DFT results

hcp Zn (P63/mmc), -1% uniaxial strain along [0001] by DFT (r2SCAN) -> lowest Γ-point phonon frequency excluding acoustic modes (imaginary reported as negative) 81.28 cm-1
HfZrO4 (P21/c) by DFT (PBEsol) -> density 7.387 g cm⁻³, average distance from each atom to its closest neighbor 2.078 Å, unit-cell parameter a 5.802 Å, unit-cell edge length b 4.828 Å, lattice parameter c 5.801 Å, conventional unit cell angle β 112.6 °
ZnAgLuP2 (P3m1), -1% uniaxial strain along [0001] by DFT (PBEsol) -> average volume per atom 18.0 Å3/atom
CdLa2Si (Amm2) by DFT (r2SCAN) -> mean Fermi speed 2.071 10⁵ m/s